Within LAK on r2SCAN geometries, a Zn atom (bonded to 4 O at 1.94 to 1.98 Å) (the lower in coupling of 2 such) in amorphous ternary oxide containing indium and zinc in a mole ratio of 1 to 5 (no defects, quench #1) (remark: such values missed their lab check; a learned potential made the glass) is found to have a ⁶⁷Zn C_Q of -11.5 MHz.
Within transition-state theory on optB88-vdW//r2SCAN+rVV10, RuO4 adsorbed on a full inhibitor layer of 2,2,6,6-tetramethyl-3,5-heptanedione (enol) (bound by Hthd → C11H19O2* + ½ H2; 1.9 per nm²) on clean Ru(0001) surface (1.57 nm² supercell) (remark: not checked against measurements; the adsorbed precursor is ionized, so this holds only at about one per cell; with estimated vibrations) is found to have a molecular desorption activation energy from the local Arrhenius slope at 250 °C of 1.00 eV, a log10 k_des (k_des in s⁻¹) for desorption of the intact molecule at 150 °C of 3.4, a log10 k_des (k_des in s⁻¹) for desorption of the intact molecule at 250 °C of 5.7 and a log10 k_des (k_des in s⁻¹) for desorption of the intact molecule at 350 °C of 7.3.